Simulation summary

| formula | space group | system | observed | functional | remark | formation energy per atom [eV per atom] |
|---|---|---|---|---|---|---|
| ZrRh8Sb2 | Immm, no. 71 | - | - | PET-OMAD-S (machine-learned potential) | - | -0.37 |
| Mg3RhAg2 | P4/mmm, no. 123 | - | - | WC | doubtful: it includes the strain energy of another functional's geometry | -0.34 |
| InGa2BNP3 | P1, no. 1 | - | - | TPSS | doubtful: it includes the strain energy of another functional's geometry | -0.16 |
| Hf2Ti2Te5SSe2 | P1, no. 1 | - | - | DFT-LDA | doubtful: it includes the strain energy of another functional's geometry | -0.97 |
| CrFePt6 | P4/mmm | - | - | r2SCAN meta-GGA | - | -0.31 |
| Y3C2 | R-3m | - | - | vdW-DF3-opt2 | doubtful: it includes the strain energy of another functional's geometry | -0.38 |
| Cd5OS4 | I-4m2, no. 119 | - | - | r2SCAN meta-GGA | - | -0.87 |
| Au4InSnSb2 | I4/mmm, no. 139 | - | - | HSE06 hybrid DFT | doubtful: it includes the strain energy of another functional's geometry | -0.04 |
| Y2Rh2Au | P4/mbm, no. 127 | - | - | GGA-PBEsol | - | -0.76 |
| Ti3TaNb3C7 | R3m, no. 160 | - | - | PET-OMat-S (machine-learned potential) | - | -0.72 |
| BiMoN3 | C2/c | - | - | WC | doubtful: it includes the strain energy of another functional's geometry | 0.07 |
| ScTeSe4 | C2/m, no. 12 | - | - | r2SCAN+D3(BJ) | - | -0.73 |
| La2RhPt3Si4 | P-4m2 | - | - | PET-OMAD-S (machine-learned potential) | - | -1.15 |
| WTiC2 | P31m | - | - | GGA-PBEsol | - | -0.01 |
| Ti2Al3 | I4/mmm | - | - | HSE06 hybrid DFT | doubtful: it includes the strain energy of another functional's geometry | -0.14 |
| W2S3Te | Cm | sheet, 1 layer | - | r2SCAN-L | doubtful: it includes the strain energy of another functional's geometry | -0.66 |
| CaAg2Ga | Pnma | - | - | GGA-PBEsol | - | -0.34 |
| rhombohedral double perovskite Ba2BiSbO6 | - | - | - | vdW-DF-C09 | - | -2.34 |
| NbW3 | Fm-3m, no. 225 | - | - | HSE06 hybrid DFT | doubtful: it includes the strain energy of another functional's geometry | -0.07 |
| Mo3W5N8 | C2/m, no. 12 | - | - | PET-OMat-S (machine-learned potential) | - | -0.35 |
| Ti2CrZn | P4/mmm, no. 123 | - | - | PET-OMat-S (machine-learned potential) | - | -0.13 |
| ZrS2 | Fd-3m | - | ZrS2 (α, P-3m1): formation enthalpy -577.39 kJ/mol (298 K) | HSE06 hybrid DFT | - | -1.72 |
| Ag5Al6 | C2/m, no. 12 | - | - | HSE06 hybrid DFT | doubtful: it includes the strain energy of another functional's geometry | -0.03 |
| Hf3TiIn | Cmcm, no. 63 | - | - | r2SCAN+SOC | doubtful: it includes the strain energy of another functional's geometry | -0.10 |